We ran hybrid DFT (HSE06) on orthorhombic Ra3SrS4 (space group #65) and found that its calculated band gap E_g is 3.2 eV.
We ran HSE12s on MoCrN (space group P4/nmm) and found that its calculated band gap E_g is 0.0 eV.
When tetragonal InAl2As3 (space group #119) is calculated with DD-r2SCANH, the calculated band gap E_g is 2.0 eV.
When cubic RuAgZnSn (space group #216) (on the lattice of RuRhZnSn) is calculated with optB88-vdW, the calculated band gap E_g is 0.0 eV.
When monoclinic TaNbMoSi6 (space group #3) is calculated with DFT (r2SCAN), the calculated band gap E_g is 0.0 eV.
We ran HISS on tetragonal ZnSiSb2 (space group #122) and found that its calculated band gap E_g is 1.5 eV.
We ran M11 on monoclinic Cs3At2IBr3Cl3 (space group #8) and found that its calculated band gap E_g is 7.6 eV.
When monoclinic HfTiTe6 (space group #6) is calculated with DFT (r2SCAN), the calculated band gap E_g is 0.0 eV.
We ran hybrid DFT (HSE06) on CdI2-type nickel(IV) oxide and found that its calculated band gap E_g is 2.1 eV.
We ran HISS on cubic AgCuBi (space group #216) and found that its calculated band gap E_g is 0.0 eV.
We ran hybrid DFT (HSE06) on InAl5N6 (space group P3m1) and found that its calculated band gap E_g is 2.7 eV.
When cubic TiIr7 (space group #225) (+1% biaxial strain in the (001) plane) is calculated with HISS+SOC, the calculated band gap E_g is 0.0 eV.
When monoclinic CrIr3 (space group #10) is calculated with DFT (LDA) (remark: not the ground state), the calculated band gap E_g is 0.0 eV.
We ran hybrid DFT (HSE06) on tetragonal PbGe5 (space group #115) and found that its calculated band gap E_g is 0.0 eV.
We ran RS-DDH on rhombohedral Mg3ZnSe4 (space group #166) and found that its calculated band gap E_g is 1.8 eV.
We ran PBEsol+D3(BJ) on CuAu-ordered Ga2AsP (space group #115) and found that its calculated band gap E_g is 1.1 eV. As measured, GaP0.5As0.5 (alloy, F-43m) has a band gap of 2.05 eV.